First-principles data

The reaction N-H* + HfCl4 → N-HfCl3* + HCl on amino-functionalized HfO$_2$(001) (monoclinic phase, μ-NH$_2$ coverage 3.8/nm², μ-OH coverage 3.8/nm²) (1.06 nm² cell) was studied in r2SCAN+rVV10 (remark: the slab has a lower form), where its length of the new Hf-N bond in the product equals 2.06 Å.
Within optB88-vdW//r2SCAN+rVV10, (cyclopentadienyl)tris(dimethylamido)hafnium adsorbed on α-cristobalite SiO2(101) with 4.9 Si-H per nm² (1.63 nm² cell) (remark: not checked against measurements) is found to have a molecular adsorption energy (negative if bound) of -0.84 eV.
Within optB88-vdW//r2SCAN+rVV10, the reaction CH3S* + H2O → MeSH + OH* at a full inhibitor layer of methanethiol (bound by MeSH → CH3S* + ½ H2; 8.1 per nm²) on bare W(110) slab (1.48 nm² cell) (remark: r2SCAN+rVV10 missed its lab check on layers' densities and losses; a higher saddle may lie on the way; other bonds change too) is found to have an activation barrier (from the adsorbed state) of 1.56 eV and a transition-state energy (relative to the separated reactants) of 1.28 eV.
Within transition-state theory on rev-vdW-DF2//r2SCAN+rVV10, the reaction [C6H6N]* + Ru(EtCp)(NC4H4) → EtCp* + [C6H6N]Ru(NC4H4) (Ru(EtCp)(NC4H4) = (ethylcyclopentadienyl)(pyrrolyl)ruthenium) at a full inhibitor layer of aniline (bound by aniline → C6H6N* + ½ H2; 4.5 per nm²) on clean (100) surface of TiN (1.78 nm² cell, gas at 10 Pa) (remark: not checked against measurements; from a constrained structure, not a true saddle; its electronic state is in doubt; with estimated vibrations) is found to have a log10 of the rate constant of the reaction from the adsorbed state in s⁻¹ (250 °C) of -51.3.
The reaction Mn(EtCp)2 → C14H17Mn* + H* (by C-H scission; Mn(EtCp)2 = bis(ethylcyclopentadienyl)manganese) on bare Ru(0001) slab (1.01 nm² cell, gas at 10 Pa) was studied in transition-state theory on optB88-vdW//r2SCAN+rVV10 (remark: r2SCAN+rVV10 missed its lab check on sticking probabilities; crowded by its periodic images; other bonds change too; the adsorbed molecule has a nearly broken bond; the gas's spin state is unsure), where its log10 of the net rate per site in s⁻¹, ignoring competing reactions (150 °C) equals 4.2, its log10 of the net rate per site in s⁻¹, ignoring competing reactions (250 °C) equals 4.2, its log10 of the net rate per site in s⁻¹, ignoring competing reactions (350 °C) equals 4.1 and its log10 of the net rate per site in s⁻¹, ignoring competing reactions (450 °C) equals 4.1.
Within rev-vdW-DF2//r2SCAN+rVV10, the reaction [C4H9S]* + Cu(hfac)2 → hfac* + [C4H9S]Cu(hfac) (Cu(hfac)2 = bis(hexafluoroacetylacetonato)copper) at a full inhibitor layer of butanethiol (bound by BuSH → C4H9S* + ½ H2; 6.1 per nm²), less one molecule per cell, on bare Cu(111) slab (1.48 nm² cell) (remark: not checked against measurements; a surface atom is drawn up, over an unknown barrier; from a constrained structure, not a true saddle; the adsorbed precursor is ionized, so this holds only at about one per cell) is found to have an activation barrier (from the adsorbed state) of 2.52 eV.